Computed values

DFT (r2SCAN) predicts that Cs₂Ti(IO₃)₆ (space group R3̄) has a bulk over shear modulus of 1.27, a longitudinal sound speed of 3.31 km/s, a transverse sound speed of 2.05 km/s, a mean sound speed of 2.26 km/s, a Debye temperature of 261 K and a minimum lattice thermal conductivity of 0.62 W/(m K).
DFT (r2SCAN) predicts that Nb3B3C (space group Cmcm) has a resistivity times mean free path along worst axis of 41.0 ×10⁻¹⁶ Ω m².